| compound | system | method | remark | reverse activation energy relative to the separately adsorbed products [eV] |
|---|---|---|---|---|
| step MoF5* + B* → MoF4* + BF* on Mo(110) with a preadsorbed B coverage of 23.2 nm⁻² | 1.12 nm² cell | rev-vdW-DF2 | this method missed its lab check on clean surfaces' barriers; an adsorbed state may be short-lived; a ligand has nearly left the adsorbed molecule; the barrier may be too high, as the path starts above the reactants' lowest state; only an estimate, as no saddle converged | 2.65 |